Computed values

We ran DFT (r2SCAN) on iridium-site cobalt (CoIr) in monoclinic NiIr2La2 (space group C2/m) (1 out of 12) and found that its DOS near EF (about ±0.4 eV) is 0.625 states/eV per atom.

When Ca substituting for Mg (next to 1 Al, 3 Mg and 12 Zn) in Mg3Zn8Al (space group R3m) (8.33% Ca) is calculated with DFT (r2SCAN) (remark: doubtful), the DOS near EF (about ±0.4 eV) is 0.267 states/eV per atom.

We ran hybrid DFT (HSE06) on La substituting for Ca in CaNbPd6 (space group P4/mmm) (1 in 4) and found that its DOS near EF (about ±0.4 eV) is 0.166 states/eV per atom.

When aluminum-site gallium (GaAl) (site 2 of 3) in tetragonal Al4Pd3PtLa2 (space group P-4m2) (1 out of 16) is calculated with HISS, the DOS near EF (about ±0.4 eV) is 0.578 states/eV per atom.